Pd$_{3}$Zn in Pm$\bar{3}$m, No. 221, +1.5% biaxial strain in the (001) plane by GGA-PBEsol => near-Fermi-level density of states (DOS, window half-width ≈ 0.2 eV) 1.023 states/eV per atom, average v$_{F}$ 3.570 10⁵ m/s, elastic strain energy 2.102 meV per atom, mean in-plane stress σ$_{∥}$ (positive = tensile) 1.295 GPa
Ag$_{2}$TeI$_{4}$ in I4/m, No. 87, +1.6% biaxial strain in the (100) plane, other dimensions held by v2-sregTM => calculated energy gap 1.75 eV
Ca$_{2}$La$_{4}$Mn$_{2}$ON in I4/mmm, No. 139 by r²SCAN => average volume per atom 25.5 Å³/atom
Mo2IrRh in P4/mmm by r²SCAN => near-Fermi-level density of states (DOS, window half-width ≈ 0.2 eV) 0.494 states/eV per atom, average v$_{F}$ 7.234 10⁵ m/s
AlGa$_{3}$P$_{2}$As$_{2}$ in P3m1, No. 156, at 4 GPa by HSE06 => average volume per atom 20.7 Å³/atom
BaPdZnGa in Cm by WC => near-Fermi-level density of states (DOS, window half-width ≈ 0.4 eV) 0.580 states/eV per atom
Au2P2SeS3 in P1 by HSE06+D3(BJ) => hole effective mass m$_{h}$* harmonically averaged over directions 0.642 m0, formation energy referenced to the Cm phases of AuPS$_{2}$ and AuPSe$_{2}$ 10.37 meV per atom
HfTa$_{2}$Ge$_{2}$Si$_{4}$ in C222, No. 21 by LDA (remark: doubtful: it includes the strain energy of another functional's geometry) => ΔH$_{f}$ -0.51 eV/atom